Pca2₁ ZrO<sub>2</sub> with 6.25% Ga on cation sites, compensated by vacancies on 1.56% of O sites, (001) film at +1% biaxial strain, one quasi-random Zr30Ga2O63 cell, uniform polarization reversal with oxygen crossing the cation planes, through Pbcm / r2SCAN+rVV10 (remark: not checked against measurements) / switching barrier E<sub>b</sub> 138.0 meV per formula unit / end-point energy difference of the switching path (final minus initial) at fixed dopant arrangement 9.2 meV per formula unit / half of the polarisation reversal 2P_s along the c-axis 73.0 μC/cm²